{"compound": "Ti3C2O2", "space_group": "R-3m", "method": "r²SCAN+rVV10", "heat of formation [eV per atom]": -1.91}
{"compound": "Hf₉Al₂CdPbN₆", "space_group": "P3m1, trigonal", "method": "DFT (PBEsol)", "heat of formation [eV per atom]": -1.29}
{"compound": "La2Sc2Si2B", "space_group": "I4/mmm", "method": "r2SCAN meta-GGA", "elastic shear modulus [GPa]": 43, "elastic modulus [GPa]": 107}
{"compound": "Nb₃₁HfGe₁₅B", "space_group": "Cm, monoclinic", "method": "r2SCAN meta-GGA", "mean atomic volume [Å3/atom]": 17.0}
{"compound": "zinc tin diphosphide", "space_group": "P4̄m2, tetragonal", "method": "r²SCAN+rVV10", "net magnetic moment μ [μB/atom]": 0.00}
{"compound": "Ni₄YCa", "space_group": "Immm, orthorhombic", "method": "r2SCAN meta-GGA", "compression modulus [GPa]": 97}
{"compound": "Cs4SnF3", "space_group": "I-43m", "method": "r2SCAN meta-GGA", "compression modulus [GPa]": 19}
{"compound": "Zr₄Sc₈Cs₃O₈N₈", "space_group": "Cm, monoclinic", "method": "r²SCAN+rVV10", "compression modulus [GPa]": 130}
{"compound": "TaW2Co2NiB3", "space_group": "P21/c", "method": "DFT-LDA", "theoretical density [g/cc]": 13.95, "ΔE vs. competing phases [meV per atom]": -1, "N(E_F) [per eV per atom]": 0.24}
{"compound": "AlScGeO₅", "space_group": "Pbam, orthorhombic", "method": "r2SCAN meta-GGA", "heat of formation [eV per atom]": -2.91}
{"compound": "Ir₁₇Y₆", "space_group": "P6̄m2, hexagonal", "system": "neutral vacant iridium site (Va_Ir), iridium-rich environment", "method": "r2SCAN meta-GGA", "ΔE_f [eV]": 0.45}
{"compound": "ordered InAs₀.₆P₀.₄", "space_group": "C2, monoclinic", "method": "the study of doping limits (r²SCAN, against HSE06's band edges)", "Fermi-level limit for hole doping, measured upward from the top of the valence band [eV]": -0.50, "n-type doping limit below the CBM [eV]": -1.16}